{"formula": "MgRbSbCl6", "sg": "P312, #149", "xc": "DFT-r2SCAN", "wavenumber of the lowest-lying optical phonon at the Brillouin zone centre (negative if imaginary) [1/cm]": 27.72, "orientationally averaged electronic relative permittivity εr,∞": 2.869, "polarization-averaged long-wavelength refractive index": 1.694, "birefringence (ne − no)": -0.151}
{"formula": "AuCuPd2V6", "sg": "Amm2, #38", "xc": "SevenNet-0 (machine-learned potential)", "wavenumber of the lowest-lying optical phonon at the Brillouin zone centre (negative if imaginary) [1/cm]": 52.95}
{"formula": "GdTaO4", "sg": "P2/c", "case": "+3% shear strain between [010] and [100]", "xc": "PET-OMat-S (machine-learned potential)", "wavenumber of the lowest-lying optical phonon at the Brillouin zone centre (negative if imaginary) [1/cm]": 95.61}
{"formula": "Zn2KBO3Cl2", "sg": "R32, #155", "case": "under biaxial strain of -0.75% in the (0001) plane", "xc": "DFT-PBEsol", "wavenumber of the lowest-lying optical phonon at the Brillouin zone centre (negative if imaginary) [1/cm]": 42.58}
{"formula": "AlB5P5As", "sg": "Pm, #6", "case": "-1% [010] uniaxial strain", "xc": "PET-OMat-S (machine-learned potential)", "wavenumber of the lowest-lying optical phonon at the Brillouin zone centre (negative if imaginary) [1/cm]": 70.11}
{"formula": "rhombohedral MoS2", "xc": "optPBE-vdW", "wavenumber of the lowest-lying optical phonon at the Brillouin zone centre (negative if imaginary) [1/cm]": 273.3}
{"formula": "Cd2Mg2CsP3", "sg": "R-3m, #166", "xc": "MACE-MPA-0 (machine-learned potential)", "wavenumber of the lowest-lying optical phonon at the Brillouin zone centre (negative if imaginary) [1/cm]": 44.69}
{"formula": "Li2RbSbBr6", "sg": "R-3, #148", "case": "under biaxial strain of +1.6% in the (0001) plane", "xc": "DFT-r2SCAN", "wavenumber of the lowest-lying optical phonon at the Brillouin zone centre (negative if imaginary) [1/cm]": 39.22}
{"formula": "TiCdSeO6", "sg": "P312, #149", "xc": "DFT-HSE06", "wavenumber of the lowest-lying optical phonon at the Brillouin zone centre (negative if imaginary) [1/cm]": 90.62}
{"formula": "AlTa3C2 MAX phase", "case": "+0.5% [0001] uniaxial strain", "xc": "PET-OMAD-S (machine-learned potential)", "wavenumber of the lowest-lying optical phonon at the Brillouin zone centre (negative if imaginary) [1/cm]": 46.90}
{"formula": "Mg2Al2Se5", "sg": "P-3m1", "xc": "rev-vdW-DF2", "wavenumber of the lowest-lying optical phonon at the Brillouin zone centre (negative if imaginary) [1/cm]": 36.31, "Tr(κL)/3 at room temperature [W m-1 K-1]": 5.479, "κ_lat ⊥ c at room temperature [W m-1 K-1]": 7.627, "lattice thermal conductivity in the c direction at room temperature [W m-1 K-1]": 1.181, "orientation-averaged phonon thermal conductivity at room temperature for isotopically pure material [W m-1 K-1]": 5.657}
{"formula": "Zn4Pd3Rh", "sg": "P4/mmm, #123", "xc": "HSEsol", "wavenumber of the lowest-lying optical phonon at the Brillouin zone centre (negative if imaginary) [1/cm]": 90.23}
{"formula": "ZnPd2V", "sg": "P4/mmm, #123", "xc": "PET-OMAD-S (machine-learned potential)", "wavenumber of the lowest-lying optical phonon at the Brillouin zone centre (negative if imaginary) [1/cm]": 111.6}
{"formula": "In2Sc2S", "sg": "R-3m, #166", "case": "-1.5% [11-20] uniaxial strain", "xc": "DFT-r2SCAN", "wavenumber of the lowest-lying optical phonon at the Brillouin zone centre (negative if imaginary) [1/cm]": 51.09}
{"formula": "AlTiHf2", "sg": "P4/mmm, #123", "xc": "rev-vdW-DF2", "wavenumber of the lowest-lying optical phonon at the Brillouin zone centre (negative if imaginary) [1/cm]": 127.0}
{"formula": "CaSrBr2", "sg": "R-3m, #166", "case": "+3% [1-100] uniaxial strain", "xc": "DFT-r2SCAN", "wavenumber of the lowest-lying optical phonon at the Brillouin zone centre (negative if imaginary) [1/cm]": 40.98}
{"formula": "PbGe3Si2N8", "sg": "R3m", "xc": "DFT-r2SCAN", "wavenumber of the lowest-lying optical phonon at the Brillouin zone centre (negative if imaginary) [1/cm]": 142.9, "Tr(κL)/3 at room temperature [W m-1 K-1]": 13.28, "κ_lat ⊥ c at room temperature [W m-1 K-1]": 13.22, "lattice thermal conductivity in the c direction at room temperature [W m-1 K-1]": 13.38, "orientation-averaged phonon thermal conductivity at room temperature for isotopically pure material [W m-1 K-1]": 13.52}
{"formula": "P4Te3", "sg": "R-3m, #166", "case": "external pressure of 1.5 GPa", "xc": "rVV10", "wavenumber of the lowest-lying optical phonon at the Brillouin zone centre (negative if imaginary) [1/cm]": 35.57}
{"formula": "Ga2AgLiSe3Te", "sg": "P1, #1", "xc": "DFT-PBEsol", "wavenumber of the lowest-lying optical phonon at the Brillouin zone centre (negative if imaginary) [1/cm]": 39.25}
{"formula": "Cu3Ti", "sg": "Fm-3m, #225", "xc": "DFT-HSE06", "wavenumber of the lowest-lying optical phonon at the Brillouin zone centre (negative if imaginary) [1/cm]": 147.1}
{"formula": "MgHfPtZn", "sg": "F-43m", "case": "at 15 GPa", "xc": "DFT-PBEsol", "wavenumber of the lowest-lying optical phonon at the Brillouin zone centre (negative if imaginary) [1/cm]": 124.2}
{"formula": "Cs2TiSe3", "sg": "Cmcm", "case": "+1% biaxial strain in the (010) plane", "xc": "PET-MAD-S 1.6 (machine-learned potential)", "wavenumber of the lowest-lying optical phonon at the Brillouin zone centre (negative if imaginary) [1/cm]": 34.51}
{"formula": "B2 RuAl", "sg": "Pm-3m", "case": "-0.75% biaxial strain in the (110) plane", "xc": "vdW-DF3-opt2", "wavenumber of the lowest-lying optical phonon at the Brillouin zone centre (negative if imaginary) [1/cm]": 311.1}
{"formula": "BiYCsH", "sg": "P3m1, #156", "case": "fixed CsInBiH cell", "xc": "DFT-PBEsol", "wavenumber of the lowest-lying optical phonon at the Brillouin zone centre (negative if imaginary) [1/cm]": 54.22, "orientationally averaged electronic relative permittivity εr,∞": 6.727, "polarization-averaged long-wavelength refractive index": 2.594, "birefringence (ne − no)": -0.352}
{"formula": "Ba2SrB2O6", "sg": "C2/m", "xc": "DFT-r2SCAN", "wavenumber of the lowest-lying optical phonon at the Brillouin zone centre (negative if imaginary) [1/cm]": 80.43}
{"formula": "NbS", "sg": "P-6m2, #187", "case": "under biaxial strain of -1% in the (10-10) plane", "xc": "DFT-r2SCAN", "wavenumber of the lowest-lying optical phonon at the Brillouin zone centre (negative if imaginary) [1/cm]": 361.6}
{"formula": "AgCu2SbTe4", "sg": "I-42m", "xc": "DFT-PBEsol", "wavenumber of the lowest-lying optical phonon at the Brillouin zone centre (negative if imaginary) [1/cm]": 39.02, "Tr(κL)/3 at room temperature [W m-1 K-1]": 3.091, "κ_lat ⊥ c at room temperature [W m-1 K-1]": 3.294, "lattice thermal conductivity in the c direction at room temperature [W m-1 K-1]": 2.683, "orientation-averaged phonon thermal conductivity at room temperature for isotopically pure material [W m-1 K-1]": 3.116}
{"formula": "Al3Cu2Sc", "sg": "P6/mmm, #191", "xc": "DFT-r2SCAN", "wavenumber of the lowest-lying optical phonon at the Brillouin zone centre (negative if imaginary) [1/cm]": 90.87}
{"formula": "Co2C", "sg": "Pnnm, #58", "case": "+2.4% [100] uniaxial strain", "xc": "DFT-PBEsol", "wavenumber of the lowest-lying optical phonon at the Brillouin zone centre (negative if imaginary) [1/cm]": 137.9}
{"formula": "AlAuSc2", "sg": "P4/mmm, #123", "xc": "DFT-HSE06", "wavenumber of the lowest-lying optical phonon at the Brillouin zone centre (negative if imaginary) [1/cm]": 89.60}
{"formula": "Y3CuSnS7", "sg": "P63", "case": "+1% biaxial strain in the (0001) plane", "xc": "DFT-PBEsol", "wavenumber of the lowest-lying optical phonon at the Brillouin zone centre (negative if imaginary) [1/cm]": 57.53, "orientationally averaged electronic relative permittivity εr,∞": 8.496, "polarization-averaged long-wavelength refractive index": 2.915}
{"formula": "PdKCsC2", "sg": "P3m1, #156", "xc": "sX-LDA", "wavenumber of the lowest-lying optical phonon at the Brillouin zone centre (negative if imaginary) [1/cm]": 39.57}